{"formula": "CdSiSeTe2", "sg": "R3m, rhombohedral", "case": "biaxial ε∥ = -1.2%, (0001) plane", "xc": "rVV10", "cell volume per atom [Å³/atom]": 26.8}